Simulation summary

tetragonal AlTlTe2 in I4/mcm; DFT (PBEsol) (remark: without LO-TO splitting); highest zone-center phonon: 331 cm⁻¹
orthorhombic ZnHgSeTe in Pmm2; SevenNet-l3i5 (machine-learned potential); volume: 30 Å³ per atom
Sn3Se5S, isolated sheet; DFT (PBE); hole mass (harmonic mean over directions): 0.410 m_e
tetragonal GaFe2Mn in I4/mmm, +0.75% biaxial strain in the (001) plane; DFT (PBEsol); density of states within about 0.4 eV of the Fermi level: 0.854 states/eV per atom; largest spin moment on one atom: 2.290 μB; energy relative to the unstrained cell: 1.277 meV/atom; mean in-plane stress, positive in tension: 2.534 GPa
cubic perovskite TaAgO3, +4.5% biaxial strain in the (001) plane; PET-OMat-S (machine-learned potential); energy relative to the unstrained cell: 63.72 meV/atom; mean in-plane stress, positive in tension: 16.12 GPa
AlGa2As3 in I-4m2; r2SCAN meta-GGA; electron effective mass: 0.09 electron masses
trigonal ScBAlN3 in P3m1; DFT (PBEsol); density: 4.171 g/cm³; mean distance to the nearest neighbour: 1.981 Å; lattice constant a: 2.870 Å; lattice constant c: 6.961 Å; mean distance from the B site to its 6 nearest neighbours: 1.918 Å
trigonal ordered ZnS0.5Se0.5 in P3m1; Stillinger-Weber (force field) (remark: without LO-TO splitting); highest zone-center phonon: 458 cm⁻¹
orthorhombic MoWTa in Fmm2; DFT (PBE); longest distance from W to its first shell of neighbours: 2.805 Å
tetragonal TiZrBa2O6 in P4mm; B3LYP; computed smallest direct gap: 4.365 eV
trigonal ordered Cd0.5Mg0.5Te in P3m1, +0.8% biaxial strain in the (0001) plane; PBE+D3(BJ); hole mass (harmonic mean over directions): 0.361 m_e; energy relative to the unstrained cell: 0.763 meV/atom; mean in-plane stress, positive in tension: 0.521 GPa
monoclinic TaSbO5 in Pm, -4.5% biaxial strain in the (001) plane, other dimensions held; DFT (PBEsol); energy relative to the unstrained cell: 57.88 meV/atom; mean in-plane stress, positive in tension: -11.65 GPa
tetragonal Co3Cu in P4/mmm; SCAN; density of states within about 0.2 eV of the Fermi level: 0.643 states/eV per atom; mean Fermi velocity: 4.257 10⁵ m/s; spin polarisation near the Fermi level: -61.37 %; largest spin moment on one atom: 1.819 μB
monoclinic PdFeAs2Se2 in P21, at 5 GPa; DFT (PBEsol); lattice constant a: 5.783 Å; lattice constant b: 5.780 Å; lattice constant c: 5.800 Å; density: 8.051 g/cm³; mean distance to the nearest neighbour: 2.330 Å; shortest distance from Fe to its first shell of neighbours: 2.277 Å
trigonal Zn3Hg3Be2S8 in P3m1; PW91 (remark: doubtful: the gap is so narrow that the bands may be inverted); hole mass (harmonic mean over directions): 0.376 m_e
hexagonal ordered AlSe0.5S0.5 in P-6m2; rev-vdW-DF2; volume: 24 Å³ per atom
rhombohedral AlLuO3 in R3c, +1.6% biaxial strain in the (0001) plane, other dimensions held; PET-MAD-S 1.6 (machine-learned potential); energy relative to the unstrained cell: 8.482 meV/atom; mean in-plane stress, positive in tension: 8.210 GPa
monoclinic Ti2W2SSe7 in Pm; r2SCAN meta-GGA; computed band gap: 0.0 eV
cubic Hg4Ni in Im-3m, at 4.5 GPa; r2SCAN meta-GGA; lowest optical phonon at the zone centre (negative if imaginary): 31.33 cm⁻¹
trigonal AlGaInP3 in P3m1; GW (G₀W₀@PBE); computed smallest direct gap: 1.943 eV
hexagonal FeMnGe2 in P6/mmm, -0.5% biaxial strain in the (0001) plane; DFT-LDA; computed band gap: 0.0 eV
trigonal ReHfS2Se2 in P3m1; PBE+D3(BJ); volume: 21 Å³ per atom
orthorhombic WNbCN in Pmm2, -4.5% biaxial strain in the (010) plane, other dimensions held; DFT (PBEsol); mean distance to the nearest neighbour: 2.110 Å; shortest distance from N to its first shell of neighbours: 2.134 Å; longest distance from N to its first shell of neighbours: 2.149 Å
trigonal Ga3InTe2Se2 in P3m1, +1% uniaxial strain along [0001]; r2SCAN+D3(BJ)-ATM; volume: 29 Å³ per atom
tetragonal Ga3Cd2CoHo in P-4m2, -3% biaxial strain in the (001) plane; DFT (PBE); volume: 19 Å³ per atom
tetragonal Cu3Cl2Br in I4/mmm; GFN1-xTB (tight binding); volume: 18 Å³ per atom
tetragonal SrLi4Se2Br2 in P4/mmm; DFT (PBE); lattice constant a: 4.555 Å; lattice constant c: 11.32 Å; density: 3.063 g/cm³; mean distance to the nearest neighbour: 2.645 Å
rutile (TiO2), +2.25% shear strain between [100] and [001]; DFT-LDA; hole mass (harmonic mean over directions): 2.753 m_e; energy relative to the unstrained cell: 2.024 meV/atom; shear stress: 2.858 GPa; vs expt.: unstrained TiO2 (anatase, I41/amd): hole mass = 0.8 m_e
BaCaZr2O6 in Imm2, -2.25% uniaxial strain along [100]; rigid-ion Morse (force field); energy relative to the unstrained cell: 5.067 meV/atom; uniaxial stress, positive in tension: -5.157 GPa
SnSi7C8 in Pm, +1.5% shear strain between [010] and [100]; DFT-LDA; hole mass (harmonic mean over directions): 0.673 m_e
SrAl2Si2 in P-3m1; MACE-MPA-0 (machine-learned potential); volume: 23 Å³ per atom
delta′-NbN in P63/mmc, +1.6% biaxial strain in the (0001) plane, other dimensions held; DFT (PBE); computed band gap: 0.0 eV; vs expt.: unstrained NbN (δ, cubic, Fm-3m): band gap = 0 eV (a metal, no gap)